Simulation summary

- Ru(0001)-(2×2) with 0.25 ML of O in hcp sites, Ru atom (in C7H5O2Ru; bonded to 7 C, and to 2 Ru of the surface) of reacted RuCpEt(CO)2 (split into C7H5O2Ru (on Ru) and C2H5 (on Ru)), adsorption density 0.99 nm⁻²: PBEsol ΔSCF on r2SCAN+rVV10 geometries (remark: not checked against measurements; other products may be lower; less sure for a transition metal in a compound) core-level Ru 3d5/2 binding-energy shift (relative to Ru bonded to 8 C in gaseous RuCpEt(CO)2, after adding the adsorbate-free surface's work function) -1.47 eV
- bare (110) face of NiAl, reaction Hf(NMe2)4 → Hf(NMe2)3* + NMe2* (Hf(NMe2)4 = tetrakis(dimethylamido)hafnium) at a full inhibitor layer of aniline (bound by aniline → C6H6N* + ½ H2; 4.3 per nm²), at a gas pressure of 10 Pa, in a 0.92 nm² simulation cell: transition-state theory on r2SCAN+rVV10 (remark: not checked against measurements; from a constrained structure, not a true saddle; its electronic state is in doubt; the inhibitors move aside, over an unknown barrier; with estimated vibrations) log10 of the prefactor of the reaction from the adsorbed state in s⁻¹ (250 °C) 8.5, log10 of the rate constant of the reaction from the adsorbed state in s⁻¹ (250 °C) -36.0